Cs2InBiI6 in Fm-3m was studied in hybrid DFT (HSE06), where its formation energy from the elements equals -1.08 eV per atom.
Sc2HfIr2 in P-3m1 was studied in DFT (LDA) (remark: doubtful: it includes the strain energy of another functional's geometry), where its formation energy from the elements equals -0.86 eV per atom.
Au3In2Sn in P21/m was studied in DFT-PBEsol, where its formation energy from the elements equals -0.17 eV per atom.
W5NbTa2 in I4/mmm, no. 139 was studied in r²SCAN+SOC (remark: doubtful: it includes the strain energy of another functional's geometry), where its formation energy from the elements equals -0.09 eV per atom.
Al12RhIr3 in Imm2, no. 44 was studied in PET-MAD-S 1.6 (machine-learned potential), where its formation energy from the elements equals -0.74 eV per atom.
Within DFT-PBEsol, Sn2Au3Sr in C2/m, no. 12 is found to have a formation energy from the elements of -0.49 eV per atom.
Pt3MnO8 in R-3m, no. 166 was studied in optB88-vdW (remark: not the ground state; doubtful: it includes the strain energy of another functional's geometry), where its formation energy from the elements equals -0.99 eV per atom.
Within r²SCAN-L, Rh3Ru11 in P3m1, no. 156 (remark: doubtful: it includes the strain energy of another functional's geometry) is found to have a formation energy from the elements of 0.01 eV per atom.
ordered CuCNSe0.75S0.25 in R3m, no. 160 was studied in TPSS (remark: doubtful: it includes the strain energy of another functional's geometry), where its formation energy from the elements equals 0.25 eV per atom.
Within DFT-PBEsol, BaLa2Pt in R-3m is found to have a formation energy from the elements of -0.49 eV per atom.
Within hybrid DFT (HSE06), PdSrAs in P6_3/mmc, no. 194 (remark: doubtful: it includes the strain energy of another functional's geometry) is found to have a formation energy from the elements of -1.10 eV per atom.
Zn2Pt2Ti in C2/m, no. 12 was studied in vdW-DF-C09 (remark: doubtful: it includes the strain energy of another functional's geometry), where its formation energy from the elements equals -0.66 eV per atom.
Within TM, Bi2In3Sr2 in C2/m, no. 12 (remark: doubtful: it includes the strain energy of another functional's geometry) is found to have a formation energy from the elements of -0.44 eV per atom.
Within optPBE-vdW, ordered GaP0.75Sb0.25 in I-42m, no. 121 (remark: doubtful: it includes the strain energy of another functional's geometry) is found to have a formation energy from the elements of -0.31 eV per atom.
Sc2Fe2CSn2 in C2/m, no. 12 was studied in DFT (r2SCAN), where its formation energy from the elements equals -0.38 eV per atom.
MnCuCs2I3Cl3 in Fmm2, no. 42 was studied in SevenNet-0 (machine-learned potential), where its formation energy from the elements equals -1.16 eV per atom.
AcSrO2I in I4mm, no. 107 was studied in DFT (r2SCAN), where its formation energy from the elements equals -3.13 eV per atom.
Within MS0, Cu7Ni2 in P-62m, no. 189 (remark: doubtful: it includes the strain energy of another functional's geometry) is found to have a formation energy from the elements of 0.09 eV per atom.
ordered Cs1.5KLi0.5Bi in R-3m, no. 166 was studied in DFT (r2SCAN), where its formation energy from the elements equals -0.55 eV per atom.
Within BEEF-vdW, NiHfGe in P6_3mc, no. 186 (remark: doubtful: it includes the strain energy of another functional's geometry) is found to have a formation energy from the elements of -0.68 eV per atom.
Within DFT-PBEsol, Ni2Cu3Co3 in P2/m, no. 10 is found to have a formation energy from the elements of 0.11 eV per atom.
Within SevenNet-0 (machine-learned potential), Hf2RuAl3 in P63/mmc is found to have a formation energy from the elements of -0.62 eV per atom.
Within DFT-PBEsol, Al3ZnMg2Sb3Te3 in Cm, no. 8 is found to have a formation energy from the elements of -0.36 eV per atom.
La2CuSn6 in Amm2 was studied in DFT-PBEsol, where its formation energy from the elements equals -0.55 eV per atom.
Zr5Te6 in P-3m1 was studied in DFT (r2SCAN), where its formation energy from the elements equals -1.04 eV per atom.
ordered In0.25Al0.25Ga0.5P0.5Sb0.5 in P1, no. 1 was studied in hybrid DFT (HSE06) (remark: doubtful: it includes the strain energy of another functional's geometry), where its formation energy from the elements equals -0.34 eV per atom.
Ti5NbC6 in C2/m, no. 12 was studied in DFT-PBEsol, where its formation energy from the elements equals -0.90 eV per atom.
Within DFT-PBEsol, InCuPd2 in I4/mmm, no. 139 is found to have a formation energy from the elements of -0.42 eV per atom.
SnAg2SSe2 in Cmc2_1, no. 36 was studied in DFT (LDA) (remark: doubtful: it includes the strain energy of another functional's geometry), where its formation energy from the elements equals -0.15 eV per atom.
Within DFT (r2SCAN), Cu4Ge2SeSTe4 in Cm is found to have a formation energy from the elements of -0.17 eV per atom.
Within DFT-PBEsol, AgPdSc in I4mm, no. 107 is found to have a formation energy from the elements of -0.60 eV per atom.
Within DFT (r2SCAN), BiGaRbH in P3m1, no. 156 is found to have a formation energy from the elements of -0.35 eV per atom.